{"compound": "O2H5Br", "space_group": "Pm", "method": "HSE06", "theoretical band gap [eV]": 5.60}
{"compound": "Tm6C2O5", "space_group": "R-3m", "method": "HSE06", "remark": "4f levels left out", "theoretical band gap [eV]": 0.95}
{"compound": "LuCo3Be2", "space_group": "P6/mmm", "method": "r²SCAN", "net moment [μB per atom]": 0.60}
{"compound": "RbTaF6", "space_group": "Fm-3m", "method": "r²SCAN", "volume [Å³ per atom]": 26.3}
{"compound": "YMgZn", "space_group": "P-62m", "method": "r²SCAN", "shear modulus [GPa]": 28, "Young's modulus [GPa]": 72}
{"compound": "Zn4Sn3ON6", "space_group": "I-4m2", "method": "r²SCAN", "density [g/cm³]": 6.45, "energy above competing phases [meV/atom]": 12, "cohesive energy [eV/atom]": 3.67}
{"compound": "CsLiSO4", "space_group": "P6_3", "method": "r2SCAN0", "theoretical band gap [eV]": 8.45}
{"compound": "CoTcCl6", "space_group": "P2/m", "method": "r2SCAN+U+rVV10", "theoretical least direct gap [eV]": 1.46}
{"compound": "RbNa2LiBe2F8", "space_group": "P-3m1", "method": "r²SCAN", "net moment [μB per atom]": 0.00}
{"compound": "Cs3RbTe4", "space_group": "Pm", "method": "HSE06", "theoretical least direct gap [eV]": 1.89}
{"compound": "Ca3Fe2O5Cl2", "space_group": "Cmme", "method": "r2SCAN+U", "net moment [μB per atom]": 0.00}
{"compound": "TiCrMn", "space_group": "P4_122", "method": "PBE", "energy of formation [eV per atom]": -0.19}